First-principles data

compound  system  functional  remark  minimum Cl-Y distance between adsorbate Cl and surface Y [Å]  minimum H-Y distance between adsorbate H and surface Y [Å]  minimum Si-O distance between adsorbate Si and surface O [Å]  largest-magnitude change in Si-Cl bond length on adsorption (signed) [Å]  largest-magnitude change in Si-H bond length on adsorption (signed) [Å]
SiHCl3 on the pristine bixbyite Y2O3 (111) surface  coverage 0.52 per nm², intact  r2SCAN+rVV10  at best metastable, as a reacted form is lower in r2SCAN+rVV10  2.85  2.32  1.66  0.258  0.097